With ωB97X-D3(BJ), we obtain for the gas-phase oxidative addition Ir(EtCp) + HBr → IrH(EtCp)Br a Hirshfeld partial charge on Ir in the reaction product of 0.12 e.